DFT results

Calculations on tetragonal CeLaO2Cl2 (P4mm, No. 99) with r²SCAN+U shifted to the HSE06 gap yield a direct absorption onset at α = 1 μm⁻¹ of 4.96 eV, a theoretical absorption threshold measured from the band-gap energy of 1.51 eV, a direct absorption onset at α = 10 μm⁻¹ of 7.03 eV, a direct contribution to the absorption coefficient at 589 nm of 0.00 per μm and an ideal solar cell efficiency η (thickness L = 0.5 μm, direct absorption) of 0.0 %.
With r²SCAN+U shifted to the HSE06 gap, we obtain for tetragonal MnKCsF4 (I4mm, No. 107) a direct absorption onset at α = 1 μm⁻¹ of 6.49 eV, a theoretical absorption threshold measured from the band-gap energy of 1.56 eV, a direct absorption onset at α = 10 μm⁻¹ of 7.65 eV, a direct contribution to the absorption coefficient at 589 nm of 0.00 per μm and an ideal solar cell efficiency η (thickness L = 0.5 μm, direct absorption) of 0.0 %.
Calculations on o-MgB12C2 with r²SCAN shifted to the HSE06 gap yield a direct absorption onset at α = 1 μm⁻¹ of 3.29 eV, a theoretical absorption threshold measured from the band-gap energy of 0.35 eV, a direct absorption onset at α = 10 μm⁻¹ of 4.16 eV, a direct contribution to the absorption coefficient at 589 nm of 0.00 per μm and an ideal solar cell efficiency η (thickness L = 0.5 μm, direct absorption) of 2.3 %.
With r²SCAN shifted to the HSE06 gap+SOC, we obtain for Pb(NH3)2Br2 (C2/m) a direct absorption onset at α = 1 μm⁻¹ of 3.78 eV, a theoretical absorption threshold measured from the band-gap energy of 0.24 eV, a direct absorption onset at α = 10 μm⁻¹ of 3.94 eV, a direct contribution to the absorption coefficient at 589 nm of 0.00 per μm and an ideal solar cell efficiency η (thickness L = 0.5 μm, direct absorption) of 0.3 %.
With r²SCAN shifted to the HSE06 gap, we obtain for triclinic KZn(HPO4)(H2PO4)·H2O (P-1, No. 2) a direct absorption onset at α = 1 μm⁻¹ of 7.19 eV, a theoretical absorption threshold measured from the band-gap energy of 0.67 eV, a direct absorption onset at α = 10 μm⁻¹ of 8.13 eV, a direct contribution to the absorption coefficient at 589 nm of 0.00 per μm and an ideal solar cell efficiency η (thickness L = 0.5 μm, direct absorption) of 0.0 %.
With r²SCAN shifted to the HSE06 gap, we obtain for monoclinic K2PtN3O6Cl3 (P21/m, No. 11) a direct absorption onset at α = 1 μm⁻¹ of 4.08 eV, a theoretical absorption threshold measured from the band-gap energy of 0.01 eV, a direct absorption onset at α = 10 μm⁻¹ of 4.20 eV, a direct contribution to the absorption coefficient at 589 nm of 0.00 per μm and an ideal solar cell efficiency η (thickness L = 0.5 μm, direct absorption) of 0.0 %.
With r²SCAN shifted to the HSE06 gap+SOC, we obtain for monoclinic Na3TeCl7 (Cm, No. 8) a direct absorption onset at α = 1 μm⁻¹ of 3.57 eV, a theoretical absorption threshold measured from the band-gap energy of 0.17 eV, a direct absorption onset at α = 10 μm⁻¹ of 3.64 eV, a direct contribution to the absorption coefficient at 589 nm of 0.00 per μm and an ideal solar cell efficiency η (thickness L = 0.5 μm, direct absorption) of 1.0 %.
Calculations on orthorhombic Nd2BaO4 (Pnma, No. 62) with r²SCAN shifted to the HSE06 gap (remark: 4f levels left out) yield a direct absorption onset at α = 1 μm⁻¹ of 5.00 eV, a theoretical absorption threshold measured from the band-gap energy of 0.45 eV, a direct absorption onset at α = 10 μm⁻¹ of 5.78 eV, a direct contribution to the absorption coefficient at 589 nm of 0.00 per μm and an ideal solar cell efficiency η (thickness L = 0.5 μm, direct absorption) of 0.0 %.
Calculations on KLiAl2Cl8 (R-3) with r²SCAN+rVV10 shifted to the HSE06 gap yield a direct absorption onset at α = 1 μm⁻¹ of 7.07 eV, a theoretical absorption threshold measured from the band-gap energy of 0.12 eV, a direct absorption onset at α = 10 μm⁻¹ of 7.83 eV, a direct contribution to the absorption coefficient at 589 nm of 0.00 per μm and an ideal solar cell efficiency η (thickness L = 0.5 μm, direct absorption) of 0.0 %.
Calculations on hexagonal Ta7DyO19 (P-6c2, No. 188) with r²SCAN shifted to the HSE06 gap (remark: 4f levels left out) yield a direct absorption onset at α = 1 μm⁻¹ of 4.95 eV, a theoretical absorption threshold measured from the band-gap energy of 0.11 eV, a direct absorption onset at α = 10 μm⁻¹ of 5.30 eV, a direct contribution to the absorption coefficient at 589 nm of 0.00 per μm and an ideal solar cell efficiency η (thickness L = 0.5 μm, direct absorption) of 0.0 %.
With r²SCAN shifted to the HSE06 gap, we obtain for orthorhombic V2TaRbO8 (Pnma, No. 62) a direct absorption onset at α = 1 μm⁻¹ of 4.45 eV, a theoretical absorption threshold measured from the band-gap energy of 0.13 eV, a direct absorption onset at α = 10 μm⁻¹ of 4.55 eV, a direct contribution to the absorption coefficient at 589 nm of 0.00 per μm and an ideal solar cell efficiency η (thickness L = 0.5 μm, direct absorption) of 0.0 %.
With r²SCAN+rVV10 shifted to the HSE06 gap, we obtain for triclinic C10H12INO6S (P1, No. 1) a direct absorption onset at α = 1 μm⁻¹ of 4.81 eV, a theoretical absorption threshold measured from the band-gap energy of 0.01 eV, a direct absorption onset at α = 10 μm⁻¹ of 4.98 eV, a direct contribution to the absorption coefficient at 589 nm of 0.00 per μm and an ideal solar cell efficiency η (thickness L = 0.5 μm, direct absorption) of 0.0 %.
Calculations on tetragonal LaLiOSe (P4/nmm, No. 129) with r²SCAN shifted to the HSE06 gap yield a direct absorption onset at α = 1 μm⁻¹ of 4.05 eV, a theoretical absorption threshold measured from the band-gap energy of 0.35 eV, a direct absorption onset at α = 10 μm⁻¹ of 4.56 eV, a direct contribution to the absorption coefficient at 589 nm of 0.00 per μm and an ideal solar cell efficiency η (thickness L = 0.5 μm, direct absorption) of 0.0 %.
Calculations on tetragonal CrLiF4 (I41md, No. 109) with r²SCAN+U shifted to the HSE06 gap yield a direct absorption onset at α = 1 μm⁻¹ of 5.45 eV, a theoretical absorption threshold measured from the band-gap energy of 0.21 eV, a direct absorption onset at α = 10 μm⁻¹ of 5.69 eV, a direct contribution to the absorption coefficient at 589 nm of 0.00 per μm and an ideal solar cell efficiency η (thickness L = 0.5 μm, direct absorption) of 0.0 %.
Calculations on hexagonal GaNiEr3S7 (P63, No. 173) with r²SCAN shifted to the HSE06 gap (remark: 4f levels left out) yield a direct absorption onset at α = 1 μm⁻¹ of 2.96 eV, a theoretical absorption threshold measured from the band-gap energy of 0.12 eV, a direct absorption onset at α = 10 μm⁻¹ of 3.06 eV, a direct contribution to the absorption coefficient at 589 nm of 0.00 per μm and an ideal solar cell efficiency η (thickness L = 0.5 μm, direct absorption) of 4.8 %.
Calculations on monoclinic NbInCa2O6 (P21/c, No. 14) with r²SCAN shifted to the HSE06 gap yield a direct absorption onset at α = 1 μm⁻¹ of 5.35 eV, a theoretical absorption threshold measured from the band-gap energy of 0.27 eV, a direct absorption onset at α = 10 μm⁻¹ of 5.47 eV, a direct contribution to the absorption coefficient at 589 nm of 0.00 per μm and an ideal solar cell efficiency η (thickness L = 0.5 μm, direct absorption) of 0.0 %.
With r²SCAN shifted to the HSE06 gap, we obtain for tetragonal GdRbF4 (P4/mmm, No. 123) a direct absorption onset at α = 1 μm⁻¹ of 8.82 eV, a theoretical absorption threshold measured from the band-gap energy of 0.64 eV, a direct absorption onset at α = 10 μm⁻¹ of 9.20 eV, a direct contribution to the absorption coefficient at 589 nm of 0.00 per μm and an ideal solar cell efficiency η (thickness L = 0.5 μm, direct absorption) of 0.0 %.
With r²SCAN+rVV10 shifted to the HSE06 gap, we obtain for triclinic C14H13Cl2NO3 (P-1, No. 2) a direct absorption onset at α = 1 μm⁻¹ of 3.31 eV, a theoretical absorption threshold measured from the band-gap energy of 0.00 eV, a direct absorption onset at α = 10 μm⁻¹ of 3.37 eV, a direct contribution to the absorption coefficient at 589 nm of 0.00 per μm and an ideal solar cell efficiency η (thickness L = 0.5 μm, direct absorption) of 1.8 %.
Calculations on monoclinic NpPb2RbBr8 (P2/m, No. 10) with r²SCAN+rVV10 shifted to the HSE06 gap yield a direct absorption onset at α = 1 μm⁻¹ of 3.18 eV, a theoretical absorption threshold measured from the band-gap energy of 0.17 eV, a direct absorption onset at α = 10 μm⁻¹ of 5.16 eV, a direct contribution to the absorption coefficient at 589 nm of 0.00 per μm and an ideal solar cell efficiency η (thickness L = 0.5 μm, direct absorption) of 3.0 %.
Calculations on monoclinic Pd2ZnRb2O6 (C2/m, No. 12) with r²SCAN shifted to the HSE06 gap yield a direct absorption onset at α = 1 μm⁻¹ of 3.00 eV, a theoretical absorption threshold measured from the band-gap energy of 0.04 eV, a direct absorption onset at α = 10 μm⁻¹ of 3.46 eV, a direct contribution to the absorption coefficient at 589 nm of 0.00 per μm and an ideal solar cell efficiency η (thickness L = 0.5 μm, direct absorption) of 4.4 %.
Calculations on trigonal Pb2BaCs3Cl9 (P-3m1, No. 164) with r²SCAN shifted to the HSE06 gap+SOC yield a direct absorption onset at α = 1 μm⁻¹ of 3.22 eV, a theoretical absorption threshold measured from the band-gap energy of 0.05 eV, a direct absorption onset at α = 10 μm⁻¹ of 3.73 eV, a direct contribution to the absorption coefficient at 589 nm of 0.00 per μm and an ideal solar cell efficiency η (thickness L = 0.5 μm, direct absorption) of 2.6 %.
Calculations on ordered inverse spinel SnMg2O4 (P4122, No. 91) with r²SCAN shifted to the HSE06 gap yield a direct absorption onset at α = 1 μm⁻¹ of 4.92 eV, a theoretical absorption threshold measured from the band-gap energy of 0.17 eV, a direct absorption onset at α = 10 μm⁻¹ of 5.49 eV, a direct contribution to the absorption coefficient at 589 nm of 0.00 per μm and an ideal solar cell efficiency η (thickness L = 0.5 μm, direct absorption) of 0.0 %.
Calculations on tetragonal Mo2NdNaO8 (I-4, No. 82) with r²SCAN shifted to the HSE06 gap (remark: 4f levels left out) yield a direct absorption onset at α = 1 μm⁻¹ of 4.95 eV, a theoretical absorption threshold measured from the band-gap energy of 0.10 eV, a direct absorption onset at α = 10 μm⁻¹ of 5.30 eV, a direct contribution to the absorption coefficient at 589 nm of 0.00 per μm and an ideal solar cell efficiency η (thickness L = 0.5 μm, direct absorption) of 0.0 %.
Calculations on monoclinic In3Tl2KCl6 (C2/m, No. 12) with r²SCAN+rVV10 shifted to the HSE06 gap yield a direct absorption onset at α = 1 μm⁻¹ of 2.86 eV, a theoretical absorption threshold measured from the band-gap energy of 0.03 eV, a direct absorption onset at α = 10 μm⁻¹ of 3.48 eV, a direct contribution to the absorption coefficient at 589 nm of 0.00 per μm and an ideal solar cell efficiency η (thickness L = 0.5 μm, direct absorption) of 6.1 %.